evGW0@r2SCAN run on monoclinic BBrClI [P21/m] finished: computed VBM–CBM gap = 6.7 eV
r2SCAN+rVV10 run on orthorhombic O4VW [Pmc21] finished: computed VBM–CBM gap = 0.0 eV
optPBE-vdW run on Mn2Al [I4/mmm], +1% biaxial strain in the (110) plane finished: computed VBM–CBM gap = 0.0 eV
ωB97X run on orthorhombic Ag4Br8CdHg [Amm2] finished: computed VBM–CBM gap = 6.9 eV
DSH run on monoclinic C7H3F2N [P21/m] finished: computed VBM–CBM gap = 6.4 eV
HSE06 run on cubic AlFeRu2 [Fm-3m], spins up-up-down-down finished: computed VBM–CBM gap = 0.0 eV
rVV10 run on triclinic C12H10N2Te2 [P1] finished: computed VBM–CBM gap = 1.4 eV
r2SCAN50 run on rhombohedral Al3O7V [R3m] finished: computed VBM–CBM gap = 8.5 eV
PBE0 run on trigonal Cd2HgMgTe4 [P3m1] finished: computed VBM–CBM gap = 1.8 eV
HSE06 run on tetragonal carbon dioxide (CO2) [P42/mnm], at 6 GPa finished: computed VBM–CBM gap = 8.5 eV
HSE06 run on orthorhombic AlIn4P3Sb2 [Imm2], at 4 GPa finished: computed VBM–CBM gap = 1.0 eV
HISS run on MgAuAg [I4mm] finished: computed VBM–CBM gap = 0.0 eV